At the r²SCAN+rVV10 on rescaled rev-vdW-DF2 geometries level, Ni in place of one Mo atom 3.0 Å below the Mo(100) surface (remark: the same calculation in rev-vdW-DF2 missed its lab check on pure metals) shows a substitution energy E_sub (Ni from FM bulk Ni, Mo to bulk Mo) of 1.11 eV.

At the rev-vdW-DF2 level, F in place of one Ni atom 3.4 Å below the ferromagnetic Ni(100) surface (remark: this method missed its lab check on pure metals) shows a substitutional defect formation energy E_f (F source: gaseous HF − ½ H2, Ni sink: ferromagnetic solid Ni) of 2.98 eV and a segregation energy relative to the equivalent site 5.2 Å below the surface (negative if this site is favored) of 0.01 eV.

At the rev-vdW-DF2 level, Ir in place of one Si atom in the top plane of the Si/Ti-terminated TiSi(210) surface (axes b < c < a) (remark: this method missed its lab check on pure metals) shows a formation energy of substitutional Ir on the Si site (referenced to the elemental solids) of 1.03 eV and a segregation energy relative to the equivalent site 5.0 Å below the surface (negative if this site is favored) of 0.27 eV.

According to RPBE on rescaled rev-vdW-DF2 geometries, substitutional Nb at the Mo site 4.6 Å below the Mo/Si-terminated (110) surface of tetragonal MoSi2 (remark: the same calculation in rev-vdW-DF2 missed its lab check on pure metals) has a formation energy of substitutional Nb on the Mo site (referenced to the elemental solids) of 0.20 eV.

At the rev-vdW-DF2 level, W in place of one Ru atom 2.3 Å below the Ru(10-11) surface (remark: this method missed its lab check on pure metals) shows a formation energy of substitutional W on the Ru site (referenced to the elemental solids) of -0.53 eV and a segregation energy relative to the equivalent site 4.4 Å below the surface (negative if this site is favored) of -0.26 eV.